First-principles data

WRh3 [P63/mmc], (10-11) surface, 15.9 Å film; r2SCAN+SOC; density of states within about 0.2 eV of the Fermi level 0.877 states/eV per atom